First-principles data

crystal	symmetry	system	expt.	method	remark	result
AuMn2Zn	P4/mmm	uniaxial strain ε = +2% along [110]	-	DFT-PBEsol	-	D(E) averaged from about 0.4 eV below to about 0.4 eV above EF 0.673 states/eV per atom; largest local magnetic moment (spin contribution) 3.345 μ_B; strain energy Es 2.354 meV/atom; applied uniaxial stress (σ > 0 for tension) 2.656 GPa
Fe2Ni	Fm-3m	-	-	DFT-PBEsol	-	lowest Γ-point phonon frequency excluding acoustic modes (imaginary reported as negative) 197.0 cm-1
hafnium disulphide (HfS2)	-	freestanding sheet, uniaxial Δa/a0 = +4% at fixed transverse dimensions, with a the shortest lattice vector	-	DFT-PBE	-	CBM depth below vacuum 5.00 eV
antifluorite magnesium stannide	Fm-3m	-	-	revPBE	-	D(E) averaged from about 0.2 eV below to about 0.2 eV above EF 0.077 states/eV per atom
NO2SrTa	Ama2	-	-	MACE-MPA-0 (machine-learned potential)	-	volume 13.4 Å3/atom
AlIn2N4Y	I4/mmm	-	-	DFT-PBE	without LO-TO splitting	highest Γ-point phonon frequency 578 cm-1
Sn3Ge3N8	Pm	-2.25% biaxial strain in the (001) plane	-	mBJ	doubtful	hole effective mass mh* harmonically averaged over directions 2.013 m₀
ζ′-Au5Sn	-	uniaxial strain ε = -1.5% along [1-100]	-	DFT (LDA)	-	D(E) averaged from about 0.2 eV below to about 0.2 eV above EF 0.255 states/eV per atom; strain energy Es 1.132 meV/atom; applied uniaxial stress (σ > 0 for tension) -1.635 GPa
F2NNa4P	P3m1	under an applied pressure of 6 GPa	-	DFT-PBE	-	volume 14.4 Å3/atom
Al2AsGaP2	P3m1	-	-	DFT-PBE	-	enthalpy of formation -0.54 eV per atom
ordered Si1.5Ge1.5N4	Pm	biaxial ε∥ = -2.4%, (001) plane	-	DFT-PBE	-	calculated lowest direct band-gap energy E_dir 3.264 eV
TiTaRu2	Fm-3m	-	-	DFT-PBEsol	-	avg. Fermi velocity vF 3.517 10⁵ m/s
ordered W0.5Mo0.5Te2	P-6m2	-	-	rev-vdW-DF2	-	volume 25.4 Å3/atom
Zn2NCl	P3m1	-	-	PBE+D3(BJ)	-	lowest Γ-point phonon frequency excluding acoustic modes (imaginary reported as negative) 69.27 cm-1
PZT 50/50 (Pb2ZrTiO6)	Pmm2	biaxial ε∥ = -1%, (001) plane	-	SCAN	doubtful	electron band mass 0.51 m₀
CsCl-type MnZn	-	-	Mn0.50Zn0.50 (alloy, β1, CsCl type, Pm-3m): ordered moment 3.4 μB (for Mn, canted, total Mn moment, neutron diffraction)	DFT-PBE	-	largest local magnetic moment (spin contribution) 3.371 μ_B